Calculated properties

NiO (Fm-3m) (+0.75% biaxial strain in the (001) plane) was studied in TPSS (remark: not the ground state), where its theoretical E_gap equals 0.00 eV. In experiments on unstrained NiO (rock-salt, Fm-3m), the band gap is 4.0 eV (approximate, gap for the d states). B2 YAu (Pm-3m) was studied in AM05, where its theoretical E_gap equals 0.00 eV. Within WC, MgMn₄S₆ (R3̄) (biaxially strained by -2.4% in the (0001) plane) is found to have a theoretical E_gap of 0.00 eV. HfZrSnO₆ (P3m1) was studied in HSE06@PBE, where its theoretical E_gap equals 3.82 eV. Within PW91, CoNiB2 (Pmn21) is found to have a theoretical E_gap of 0.00 eV. Within DFT-LDA, KLiMn3O6 (C2) (at 12 GPa) is found to have a theoretical E_gap of 0.29 eV. Within DFT-LDA, MgCdTe₂ (P3m1) ([11̄00], [0001] shear strain component = +3%) is found to have a theoretical E_gap of 1.24 eV. Within WC, β-Si₃N₄ (biaxially strained by +2.4% in the (0001) plane) is found to have a theoretical E_gap of 4.10 eV. Measurements on unstrained Si3N4 (amorphous) find a band gap of 5.0 eV (298 K).